Computed values

HISS gives (O2)_i in amorphous In–Ga–Zn–O (In:Ga:Zn = 10:1:1) (void-adjacent site where it sits as triplet O2 in charge state 0, neither O bonded to a metal) (remark: a learned potential made the glass; not checked against measurements, and a related check on crystals missed; one site in one model; includes a lasting rearrangement of the glass) a U_eff of 0.32 eV. HSE06 predicts that Ti_Hf near the a-HfO2/a-SiO2 interface (d = 0.4 Å from interface 2 into a-HfO2, local coordination 7 × O) (remark: one site in one model; includes a wider rearrangement of the stack; not converged with the cell's size; this method missed its lab check) has a Hubbard U of the defect level, U_eff, with q = -2 as the middle charge state of -0.02 eV and a Hubbard U of the defect level, U_eff, with q = -3 as the middle charge state of 0.54 eV.